First-principles data

formula & case & method & result \\
\hline
transition state of the gas-phase ligand metathesis of Ta(CH$_{3}$)$_{3}$Cl$_{2}$ with GeH$_{4}$ yielding TaH(CH$_{3}$)$_{3}$Cl and GeH$_{3}$Cl & along the singlet reaction coordinate & ωB97X-D3(BJ) & bond-breaking Ta···Cl distance 2.59 Å; Mayer bond index of the breaking Ta···Cl bond 0.55; bond-breaking Ge···H distance 1.75 Å; Mayer bond index of the breaking Ge···H bond 0.41; incipient Ta–H bond distance 1.84 Å; Mayer bond order (MBO) of the Ta–H bond being formed 0.48 \\
intermediate of the gas-phase abstraction Ta(CH3)3Cl2 + SiCl3 → Ta(CH3)3Cl + SiCl4 & doublet, with both the old and the new bonds, off the path & ωB97X-D3(BJ) & Ta-Cl internuclear distance for the bond broken in going from reactants to products 2.57 Å; Mayer bond order (MBO) of the Ta–Cl bond cleaved during the reaction 0.53; d(Si–Cl) for the bond formed by the reaction 2.28 Å; Mayer bond order for the silicon–chlorine bond established in the course of the reaction 0.70 \\
the gas-phase insertion TaCl5 + GeH2 → Ta(GeH2Cl)Cl4 & - & ωB97X-D3(BJ) & bond length r(Ta–Cl) (reactant 1, reacting bond) 2.27 Å; Mayer bond order of the first reactant's reacting tantalum–chlorine bond 1.22; Ta Hirshfeld charge (first reactant) 0.61 e \\
protonolysis reaction Ta(CH$_{3}$O)Cl$_{4}$(g) + CH$_{3}$OH(g) → Ta(CH$_{3}$O)$_{2}$Cl$_{3}$(g) + HCl(g) & - & ωB97X-D3(BJ) & bond length r(Ta–Cl) (reactant 1, reacting bond) 2.28 Å; Mayer bond order of the first reactant's reacting tantalum–chlorine bond 1.17; Ta Hirshfeld charge (first reactant) 0.65 e; length of the hydrogen–oxygen bond that reacts in the second reactant 0.96 Å; Mayer bond order (MBO) of the reactive H–O bond in the second reactant 0.98 \\